When Bi1 Ca2 Nb1 O6 (Amm2) (constrained to the Pb<sub>2</sub>BiNbO<sub>6</sub> lattice) is calculated with r²SCAN, the mean nearest-neighbour (NN) spacing is 2.040 Å and the average nearest-neighbor distance at the 3-coordinate Ca site is 2.302 Å.
When CdZnO2 (P4mm) (on the lattice of SnZnO2) is calculated with r2SCAN+rVV10, the mean nearest-neighbour (NN) spacing is 2.005 Å.
When Mg1 Pb1 S6 Zr2 (Pmm2) ((100) in-plane biaxial strain of +1%, no out-of-plane cell relaxation) is calculated with GGA-PBEsol, the mean nearest-neighbour (NN) spacing is 2.444 Å, the distance from zirconium to the closest atom in its first coordination shell is 2.320 Å and the first-shell Zr bond distance (max.) is 2.725 Å.
When vanadium carbide (VC) (Fm-3m) (constrained to the TaC lattice) is calculated with GGA-PBE, the mean nearest-neighbour (NN) spacing is 2.238 Å and the average nearest-neighbor distance at the 6-coordinate V site is 2.238 Å.
We ran GGA-PBE on LuTiNbAl (Pmm2) (on the lattice of LuHfNbAl) and found that its mean nearest-neighbour (NN) spacing is 2.965 Å and its average nearest-neighbor distance at the 12-coordinate Ti site is 3.101 Å.
We ran GGA-PBEsol on zinc-blende cadmium telluride (F-43m) (shear strain of +1.5% between the [110] and [001] directions) and found that its mean nearest-neighbour (NN) spacing is 2.808 Å, its distance from cadmium to the closest atom in its first coordination shell is 2.808 Å and its first-shell Cd bond distance (max.) is 2.815 Å.
When Br4 K1 Sc1 (Cmmm) (shear strain of +4.5% between the [001] and [100] directions) is calculated with GGA-PBE, the mean nearest-neighbour (NN) spacing is 2.734 Å, the distance from bromine to the closest atom in its first coordination shell is 2.592 Å and the first-shell Br bond distance (max.) is 2.745 Å.
We ran GGA-PBEsol on N2 Nb1 V1 (Pmm2) ((001) in-plane biaxial strain of +2.25%, no out-of-plane cell relaxation) and found that its mean nearest-neighbour (NN) spacing is 2.145 Å, its distance from nitrogen to the closest atom in its first coordination shell is 2.116 Å and its first-shell N bond distance (max.) is 2.201 Å.
We ran GGA-PBEsol on an atomically thin sheet of Cr1 S4 Ta1 (remark: not the ground state) and found that its mean nearest-neighbour (NN) spacing is 2.369 Å, its out-of-plane distance between the outermost atoms is 2.967 Å, its cell length a is 3.347 Å, its b is 5.643 Å and its average nearest-neighbor distance at the 3-coordinate S site is 2.398 Å.
When ordered Ti<sub>0.5</sub>Zr<sub>0.5</sub>S<sub>2</sub> (P-3m1) ((0001) in-plane biaxial strain of +2.4%, no out-of-plane cell relaxation) is calculated with r2SCAN+D3(BJ), the mean nearest-neighbour (NN) spacing is 2.515 Å, the distance from zirconium to the closest atom in its first coordination shell is 2.556 Å and the first-shell Zr bond distance (max.) is 2.556 Å.
We ran GGA-PBEsol on Mo2GaC MAX phase (P63/mmc) (-2.4% uniaxial strain along [1-100], other dimensions held) and found that its mean nearest-neighbour (NN) spacing is 2.239 Å, its distance from gallium to the closest atom in its first coordination shell is 2.709 Å and its first-shell Ga bond distance (max.) is 3.036 Å.
When SbB5N6 (P-6m2) (on the lattice of AlB5N6) is calculated with rVV10, the mean nearest-neighbour (NN) spacing is 1.532 Å and the average nearest-neighbor distance at the 3-coordinate Sb site is 1.531 Å.